crystal  symmetry  functional  remark  result  measured
Mg4SnTe2Se3  Cm, monoclinic  HSE06  -  theoretical density 3.865 g cm⁻³; average nearest-neighbor distance ⟨d_NN⟩ 2.635 Å; a 21.86 Å; lattice constant b 4.411 Å; unit-cell parameter c 6.426 Å; cell angle beta (conventional cell) 100.9 deg  -
Sr4Ni3PdSe8  C2/m, monoclinic  r2SCAN  -  theoretical density 5.261 g cm⁻³; average nearest-neighbor distance ⟨d_NN⟩ 2.553 Å; a 15.08 Å; lattice constant b 6.945 Å; unit-cell parameter c 10.50 Å; cell angle beta (conventional cell) 133.5 deg  -
Sc4Y4As4Bi3Sb  R3m  r2SCAN  -  theoretical density 6.434 g cm⁻³; average nearest-neighbor distance ⟨d_NN⟩ 2.871 Å; a 8.287 Å; unit-cell parameter c 20.62 Å; avg. distance from Sb to its 6 NNs 3.025 Å; avg. distance from Bi to its 6 NNs 3.047 Å  -
La2YMn4Sn4  Immm, orthorhombic  r2SCAN  not the ground state  theoretical density 6.632 g cm⁻³; average nearest-neighbor distance ⟨d_NN⟩ 2.907 Å; a 4.699 Å; lattice constant b 7.375 Å; unit-cell parameter c 15.34 Å; avg. distance from La to its 6 NNs 3.369 Å  -
Rb2Al2SeS3  Pm  HSE06  -  theoretical density 2.493 g cm⁻³; average nearest-neighbor distance ⟨d_NN⟩ 2.557 Å; a 7.165 Å; lattice constant b 5.864 Å; unit-cell parameter c 7.276 Å; cell angle beta (conventional cell) 119.4 deg  -
ordered Si1.5Ge0.5C  Cmc21, orthorhombic  r2SCAN  -  theoretical density 3.795 g cm⁻³; average nearest-neighbor distance ⟨d_NN⟩ 1.990 Å; a 10.04 Å; lattice constant b 5.773 Å; unit-cell parameter c 5.464 Å; avg. distance from C to its 4 NNs 1.935 Å  -
Ca2LaInSe3S  Pm, monoclinic  r2SCAN  -  theoretical density 4.494 g cm⁻³; average nearest-neighbor distance ⟨d_NN⟩ 2.952 Å; a 7.331 Å; lattice constant b 4.272 Å; unit-cell parameter c 7.505 Å; cell angle beta (conventional cell) 108.6 deg  -
Mg2NiCoSb2  Ibam  r2SCAN  -  theoretical density 6.195 g cm⁻³; average nearest-neighbor distance ⟨d_NN⟩ 2.638 Å; a 5.935 Å; lattice constant b 12.31 Å; unit-cell parameter c 6.012 Å; avg. distance from Ni to its 12 NNs 2.774 Å  -
SrCaRuGa  Pm, monoclinic  r2SCAN  -  theoretical density 3.979 g cm⁻³; average nearest-neighbor distance ⟨d_NN⟩ 2.804 Å; avg. distance from Sr to its 6 NNs 3.228 Å; avg. distance from Ca to its 6 NNs 3.110 Å  -
Y3ScGeBiTe2  Pm, monoclinic  r2SCAN  -  theoretical density 6.247 g cm⁻³; average nearest-neighbor distance ⟨d_NN⟩ 2.934 Å; a 7.456 Å; lattice constant b 4.286 Å; unit-cell parameter c 7.457 Å; cell angle beta (conventional cell) 108.8 deg  -
Lu3In3Te5Se  Cm, monoclinic  HSE06  -  theoretical density 6.721 g cm⁻³; average nearest-neighbor distance ⟨d_NN⟩ 3.043 Å; a 7.419 Å; lattice constant b 12.83 Å; unit-cell parameter c 8.597 Å; cell angle beta (conventional cell) 106.7 deg  -
Nb4W2Co8CuAg  Fmmm  r2SCAN  -  theoretical density 10.97 g cm⁻³; average nearest-neighbor distance ⟨d_NN⟩ 2.552 Å; a 7.414 Å; lattice constant b 7.503 Å; unit-cell parameter c 15.04 Å; avg. distance from Ag to its 12 NNs 2.727 Å  -
Y2Sc4InGaC2  I4/mmm, tetragonal  r2SCAN  -  theoretical density 4.700 g cm⁻³; average nearest-neighbor distance ⟨d_NN⟩ 2.491 Å; a 6.432 Å; unit-cell parameter c 9.670 Å; avg. distance from In to its 12 NNs 3.285 Å; avg. distance from Ga to its 12 NNs 3.285 Å  -
Ni4Cu  I4/mmm, tetragonal  PBEsol  -  theoretical density 9.394 g cm⁻³; average nearest-neighbor distance ⟨d_NN⟩ 2.440 Å; avg. distance from Ni to its 12 NNs 2.456 Å  -
ordered Ta0.5Nb0.5Cr2  I-4m2, tetragonal  r2SCAN  -  theoretical density 9.781 g cm⁻³; average nearest-neighbor distance ⟨d_NN⟩ 2.575 Å; avg. distance from Ta to its 16 NNs 2.889 Å; avg. distance from Nb to its 16 NNs 2.889 Å  -
Co2NiPd11Sb2  I4/mmm, tetragonal  r2SCAN  -  theoretical density 10.97 g cm⁻³; average nearest-neighbor distance ⟨d_NN⟩ 2.694 Å; a 5.599 Å; unit-cell parameter c 15.36 Å; avg. distance from Ni to its 12 NNs 2.701 Å; avg. distance from Pd to its 12 NNs 2.779 Å  -
Zr3Mn3Ir3SiGe2  Imm2, orthorhombic  HSE06  -  theoretical density 11.26 g cm⁻³; average nearest-neighbor distance ⟨d_NN⟩ 2.648 Å; a 4.356 Å; lattice constant b 13.06 Å; unit-cell parameter c 6.162 Å; avg. distance from Ge to its 8 NNs 2.680 Å  -
monoclinic copper germanium sulfide  -  HSE06  -  theoretical density 4.404 g cm⁻³; average nearest-neighbor distance ⟨d_NN⟩ 2.243 Å; a 6.455 Å; lattice constant b 11.32 Å; unit-cell parameter c 6.442 Å; cell angle beta (conventional cell) 108.5 deg  density = 4.36 g/cm³, a = 5.3 Å (on the paper's own axes)
Sr3Ca3Sn2Si  P-62c, hexagonal  r2SCAN  -  theoretical density 3.565 g cm⁻³; average nearest-neighbor distance ⟨d_NN⟩ 3.247 Å; a 8.308 Å; unit-cell parameter c 10.11 Å; avg. distance from Sn to its 9 NNs 3.412 Å; avg. distance from Si to its 9 NNs 3.369 Å  -
Hf2Ti3MoSi4  Pm, monoclinic  r2SCAN  -  theoretical density 7.418 g cm⁻³; average nearest-neighbor distance ⟨d_NN⟩ 2.519 Å; a 6.717 Å; lattice constant b 3.500 Å; unit-cell parameter c 6.750 Å; cell angle beta (conventional cell) 90.62 deg  -
NbCrW2Os12  P3m1, trigonal  r2SCAN  -  theoretical density 20.20 g cm⁻³; average nearest-neighbor distance ⟨d_NN⟩ 2.665 Å; a 5.505 Å; unit-cell parameter c 8.755 Å; avg. distance from Nb to its 12 NNs 2.744 Å; avg. distance from Cr to its 12 NNs 2.708 Å  -
Sc8Sn3Bi  I4mm  r2SCAN  -  theoretical density 5.324 g cm⁻³; average nearest-neighbor distance ⟨d_NN⟩ 3.000 Å; a 6.052 Å; unit-cell parameter c 15.75 Å; avg. distance from Sn to its 9 NNs 3.054 Å; avg. distance from Bi to its 9 NNs 3.082 Å  -
MoW2Pt12  I4/m, tetragonal  r2SCAN  -  theoretical density 20.34 g cm⁻³; average nearest-neighbor distance ⟨d_NN⟩ 2.743 Å; a 6.248 Å; unit-cell parameter c 11.73 Å; avg. distance from Mo to its 12 NNs 2.774 Å; avg. distance from W to its 12 NNs 2.770 Å  -
HfZr2TiS6O2  C2, monoclinic  HSE06  -  theoretical density 3.954 g cm⁻³; average nearest-neighbor distance ⟨d_NN⟩ 2.193 Å; a 6.972 Å; lattice constant b 10.96 Å; unit-cell parameter c 6.962 Å; cell angle beta (conventional cell) 90.51 deg  -